First-principles data

Crystal & Symmetry & Case & Method & Remark & Result \\
\hline
A-type lanthanum oxide & - & oxygen vacancy defect, most stable geometry for each charge state & HSE06 hybrid DFT & the supercell may bias an open shell's anisotropy; not checked against measurements & slope of defect formation energy vs. (001) biaxial tensile strain, charge state +1, Fermi level at VBM -58 meV/%; dE_f/dε (uniaxial stress ∥ [100], tensile ε > 0, q = +1, E_F = E_VBM) -10 meV/% \\
indium gallium oxide (amorphous, 1 In per 1 Ga) & - & Ga atom (bonded to 4 O; 3.05 Å from the defect) at interstitial H (charge -1; as H on metal; nearest metals Ga at 1.7 Å, Ga at 2.2 Å, In at 2.3 Å, In at 2.9 Å and Ga at 3.1 Å) & HSE06 on r2SCAN geometries & such values missed their lab check; a learned potential made the glass; usually not the lowest form at this charge; includes a lasting rearrangement of the glass & gallium-71 quadrupolar coupling C_Q 12.4 MHz \\
isolated neutral Sr–Ta atom pair & - & lowest electronic state found, head-on collision, vs. center-of-mass energy & scalar-relativistic LDA & not checked against measurements & apsis of the collision at 300 eV 0.934 Å; apsis of the collision at 1000 eV 0.691 Å; apsis of the collision at 3000 eV 0.511 Å \\
amorphous InGaZnO4 (cooled at 3 K/ps) & - & O atom (bonded to 2 In, 1 Ga and 1 Zn; 3.61 Å from the defect) at interstitial H (charge -1; as a hydroxyl; nearest metals Ga at 2.4 Å, Ga at 2.5 Å, Zn at 2.5 Å, Ga at 2.8 Å and In at 2.8 Å) & HSE06 on r2SCAN geometries & such values missed their lab check; a learned potential made the glass; the structure isn't a minimum in HSE06; metals trap two of the electrons, and in HSE06 such forms are almost never as stable as charge +1; includes a lasting rearrangement of the glass & ¹⁷O QCC (C_Q) -1.80 MHz \\
gas-phase reaction NH3 + Si(OCH3)(OSiH3)3 → CH3OH + Si(NH2)(OSiH3)3 & - & second reactant: a molecular model of a methoxy group; surface modeled: silica & PW6B95-D3(BJ)//ωB97X-D3(BJ) & not checked against measurements & 298 K activation enthalpy for the singlet channel measured from the separated-reactant asymptote 118.0 kJ mol⁻¹ \\
4H-silicon carbide & - & magnesium at the silicon position, 4H polytype, charge -1, spin 1/2, on the quasi-cubic site of Si, about Cs symmetry, nucleus: C with 3 Si at 1.85 to 1.86 Å and 1 Mg at 2.18 Å, with the most spin & HSE06 hybrid DFT & - & isotropic ¹³C hyperfine coupling constant 46.1 MHz; ¹³C anisotropic hyperfine parameter b (A∥ = a + 2b) 48.8 MHz; spin density integrated over the atom's Voronoi cell 0.517 electrons; N_s↑ − N_s↓ in the atom's PAW sphere 0.016 electrons; integrated p spin density inside the atomic PAW sphere 0.276 electrons \\
α-quartz silica & P3221, #154 & hydrogen–arsenic defect pair (H_{i}–As_{Si}), M_tot = 1 μ_B at q = +1, M_tot = 0 μ_B at q = 0, metastable state at q = 0 & DD-r2SCAN & one charge is never the lowest (negative U); such values missed their lab check & vertical photoluminescence energy for electron capture at charge +1 4.67 eV; vertical absorption energy for exciting an electron from the defect at charge 0 to the conduction band 8.53 eV; vertical luminescence energy for valence-band hole capture, initial defect charge 0 2.05 eV; vertical optical ionization energy, hole to the valence band, initial charge state +1 5.91 eV \\
zinc and tantalum co-doped GaN, rocksalt phase, at 16.7% and 8.33% of the cation sites, respectively & - & stress-free, Ga36Zn8Ta4N48 SQS supercell, one configuration & r2SCAN meta-GGA & the same calculation in r2SCAN+rVV10 missed its lab check & energy relative to the wurtzite phase 733.3 meV per formula unit \\
magnesium-doped Hf0.5Zr0.5O2 in the polar Pca2_1 phase, Mg on 3.12% of cation sites with compensating V_O on 1.56% of O sites & - & stress-free, single Zr16Hf15MgO63 special quasirandom structure, collective polarization reversal through the Pbcm intermediate with oxygen crossing the cation planes & DFT-LDA & the same calculation in r2SCAN+rVV10 missed its lab check; real films switch at far lower fields & intrinsic switching field from the maximum slope of the energy path, forward 16.1 MV/cm; intrinsic coercive field from max. dE/dP along the path, backward switching 16.2 MV/cm \\
gallium nitride & - & gallium on the nitrogen site, charge -1, spin 1/2, about Cs symmetry, nucleus: Ga with 4 N at 1.92 to 1.96 Å, 4.99 Å from the atom with the most spin, mean of 2 alike & PBEsol on HSE06 geometries & the isotropic part lacks core polarization & isotropic hyperfine parameter a(⁶⁹Ga) 45.0 MHz; ⁶⁹Ga anisotropic hyperfine parameter b (A∥ = a + 2b) 3.05 MHz \\
second transition state in the aqueous cleavage of the Si-O bond of Si(OH)2-O in the ring Si(OH)2O(Si(OH)2O)3 (a cluster model of SiO2) by HF2⁻ & - & 3 further explicit waters, etchant at 1 mol/L, associative path; at this point: H transfer & ωB97M-V/SMD//B3LYP-D4 & - & Si–O(leaving group) Wiberg bond index 0.67; net atomic charge of the silicon centre from intrinsic atomic orbitals 1.92 e; IAO atomic charge on the departing O atom -1.02 e \\
dissociation of adsorbed Hacac into adsorbed acac and H on Rh(211) & - & Hacac: acetylacetone (enol), acac: acetylacetonate & harmonic transition-state theory on r2SCAN+rVV10//rev-vdW-DF2 & the same calculation in rev-vdW-DF2 missed its lab check on barriers; the slab's lower magnetic state isn't used & log10 of the rate constant of the forward reaction in s⁻¹ at 200 °C 7.0; log10 of the rate constant of the forward reaction in s⁻¹ at 300 °C 8.1; log10 of the rate constant of the forward reaction in s⁻¹ at 400 °C 8.9; log10 of the reverse rate coefficient in s⁻¹ per surface site at 300 °C, for unit coverages of the reacting species 3.6; log₁₀ of the surface reaction probability per collision from the gas phase at 300 °C 0.0 \\